- CuSbTe₂ (space group Pnma): HSE06 hybrid DFT calculated smallest valence-to-conduction band separation at the same k-point 1.06 eV
- Zr₅Zn₃ (space group Im3̄m): r2SCAN meta-GGA average volume per atom 19.4 Å³ per atom
- Mg3Zn9As8 (space group I212121): r2SCAN+rVV10 ΔEf -0.34 eV per atom
- Zn₂GeCl₃F₃ (space group Pna2₁): HSE06 hybrid DFT calculated smallest valence-to-conduction band separation at the same k-point 5.53 eV, theoretical density 2.73 g/cm3
- Li2ZnGa (space group F-43m): r2SCAN meta-GGA difference in %R between polarizations (λ = 633 nm) 0 points
- KLuO₂ (space group R3̄m), temperature: 300: r2SCAN meta-GGA largest principal value of the r2SCAN BTE lattice thermal conductivity tensor at 300 K 13.08 W/(m·K), isotopically pure average lattice thermal conductivity at 300 K (r2SCAN, BTE) 10.18 W/(m·K), r2SCAN BTE 4ph share of heat-carrying phonon scattering at T = 300 K 8.4 %, phonon mean free path at 50% cumulative lattice thermal conductivity at 300 K (BTE, r2SCAN) 34.8 nm, lattice thermal conductivity along the a axis at 300 K from the Boltzmann transport equation with r2SCAN 13.08 W/(m·K), phonon thermal conductivity along b at 300 K from r²SCAN Boltzmann transport calculations 13.08 W/(m·K)
- Cs₂PbO₃ (space group Cmcm): HSE06+D3 ΔEf -1.27 eV per atom
- orthorhombic-II HfO₂: r2SCAN meta-GGA bulk modulus 251 GPa [lab value: bulk modulus 340 GPa (PbCl2 type)]
- CsVWO₆ (space group Cc), spin-restricted: r2SCAN meta-GGA theoretical density 5.83 g/cm3, cohesive energy Ec 5.83 eV per atom
- ScHf₂N₃ (space group I4/mmm), spin-orbit: if heavy: the bands' velocities (r2SCAN, with PBEsol's spin-orbit correction) Drude plasma frequency from r2SCAN, SOC-corrected where applicable 7.00 eV
- 4H-AlN: a photodiode's simulation (drift-diffusion, with HSE06's gap and AMSET on r2SCAN's bands) PD bandwidth 14.28 GHz, bandwidth × quantum efficiency 14.28 GHz, saturation photocurrent per unit area 1393.5 A/cm², quantum efficiency η at λ = 193 nm 100 %
- Nb₆V₃O₁₁ (space group Cm): r2SCAN+U ΔEf -2.44 eV per atom
- Ba3Si4C2 (space group I4/mcm): HSE06 hybrid DFT calculated bandgap energy 0.81 eV
- LiMnN₂ (space group I4̄2d): r2SCAN meta-GGA magnetic moment 0.00 μB per atom
- tetragonal AgInS₂, temperature: 600, bands: hse06, carriers: holes, doping: 19: strained cells' stresses (r2SCAN+rVV10) longitudinal modulus used as AMSET input 80 GPa
- K₂CuVSe₂S₂ (space group Fdd2), temperature: 300: r2SCAN meta-GGA r2SCAN BTE 4ph share of heat-carrying phonon scattering at T = 300 K 20.0 %, phonon mean free path at 50% cumulative lattice thermal conductivity at 300 K (BTE, r2SCAN) 6.0 nm